First-principles data

compound & symmetry & system & method & remark & result & measured \\
\hline
hafnium dioxide & Pmn2$_{1}$, orthorhombic & +3.38% shear strain between [100] and [010] & DFT (LDA) & - & theoretical smallest direct gap 3.897 eV & unstrained HfO2 (phase not stated): smallest direct gap 5.9 eV \\
Zr$_{27}$O$_{49}$ & P3m1, trigonal & - & HSE12 & - & theoretical smallest direct gap 0.935 eV & - \\
B$_{2}$S$_{2}$O$_{9}$ & C2, monoclinic & +1.5% biaxial strain in the (001) plane, other dimensions held & mTASK & - & theoretical smallest direct gap 10.28 eV & - \\
La2Hf2O7 & P21 & on the lattice of La2Ti2O7 & DD-RSH-CAM+SOC & - & theoretical smallest direct gap 6.776 eV & - \\
K$_{2}$AuLiTe$_{2}$ & C2/m, monoclinic & - & LDA (VWN) & - & theoretical smallest direct gap 1.598 eV & - \\
Cu$_{2}$InAlO$_{4}$ & P2/m, monoclinic & -0.5% biaxial strain in the (100) plane & DFT-HSE06 & - & theoretical smallest direct gap 2.248 eV & - \\
Cd$_{2}$Mg$_{2}$SeTe$_{3}$ & P3m1, trigonal & - & DFT-HSE06 & - & theoretical smallest direct gap 2.038 eV & - \\
thallium(I) hexafluoroantimonate & R-3, rhombohedral & on the lattice of TlUF6 & DFT-HSE06 & - & theoretical smallest direct gap 5.767 eV; hole effective mass (harmonic mean over directions) 3.133 mₑ & - \\
ZnInGeAs$_{3}$ & Cm, monoclinic & +1.5% biaxial strain in the (001) plane & DFT-HSE06 & doubtful & theoretical smallest direct gap 0.233 eV & - \\
BaAgAsS$_{4}$ & I-4, tetragonal & - & DFT-HSE06 & - & theoretical smallest direct gap 3.033 eV & - \\
carbon diselenide & P4$_{2}$/mnm, tetragonal & - & HSE06+D3 & - & theoretical smallest direct gap 3.257 eV & - \\
CsRbSnF6 & P312 & - & DFT-HSE06 & - & theoretical smallest direct gap 7.704 eV & - \\
NaBeAs & P6$_{3}$/mmc, hexagonal & - & HSE12s & - & theoretical smallest direct gap 2.197 eV & - \\
C$_{3}$H$_{5}$N$_{9}$ & P-1, triclinic & -3% biaxial strain in the (001) plane & HSEsol & - & theoretical smallest direct gap 4.734 eV & - \\
C24H18NPS & P-1 & at 1 GPa & HSE06+D3(BJ) & - & theoretical smallest direct gap 3.648 eV; hole effective mass (harmonic mean over directions) 3.893 mₑ & - \\
LiH$_{4}$PCO$_{3}$ & P2$_{1}$/c, monoclinic & +2.4% uniaxial strain along [010], other dimensions held & r2SCANh & - & theoretical smallest direct gap 7.471 eV & - \\